Task: estimate the r2SCAN-D4/SMD//B3LYP-D4 result for Ta–O bond cleavage in TaO(OH)2-OTaO(OH)2 (a cluster model of Ta2O5) by aqueous NH2OH attacking through its O atom (3 added explicit waters, c(etchant) = 1 mol/L, via initial addition of the new group to the metal) (remark: this method missed its lab check; the change with temperature is unreliable; the metal has fewer neighbors than in many solids, so may react far more easily than its film; the metal may hold too few waters; ωB97M-V's barriers on metals are below measured ones; forms with a further bridge, which can be much lower, were left out).
Answer: log₁₀(k_TST/s⁻¹) per bond (80 °C, [etchant] = 1 M) 5.1

Q: What does r2SCAN+rVV10 give for a freestanding corundum-type Al2O3 (α phase, R-3c) nanosheet with (10-10) faces and a thickness of 12 cation layers (3 adsorbed HF per face per 62 Å² surface unit cell, indices based on a 4.8 × 4.8 × 13.0 Å unit cell) (remark: not checked against measurements)?
A: The ⟨d(F–cation)⟩ for surface F bound to 1 cation is 1.71 Å, the average Bader charge of surface F bonded to 1 cation is -0.85 e, the mean surface M–(μ_2-F) bond distance is 1.86 Å, the mean QTAIM charge of surface F with 2 nearest-neighbour cations is -0.88 e, the mean surface M–(μ_2-O) bond distance is 1.74 Å and the mean QTAIM charge of surface O with 2 nearest-neighbour cations is -1.63 e.

Q: What does r2SCAN give for hydrogen interstitial defect in amorphous In-Ga-Zn oxide of metal composition In:Ga:Zn = 4:1:1 (0 charge state, H–Zn bond length 1.73 Å, shortest H···O distance 2.21 Å) (remark: a learned potential made the glass)?
A: The Bader atomic charge of H is -0.19 e.

Task: estimate the r2SCAN+rVV10 result for octafluorocyclobutane adsorbed on Si0.5Ge0.5(100)-(2×1), with one Cl on each dimer atom (associative (non-dissociative) adsorption at 0.82 nm⁻²) (remark: one random arrangement of the alloy).
Answer: distortion energy of the surface on adsorption 0.00 eV, energy cost of distorting the adsorbate from its free geometry to its adsorbed geometry 0.00 eV, adsorbate-surface interaction energy relative to the deformed fragments -0.26 eV and non-local dispersion part of the adsorption energy -0.20 eV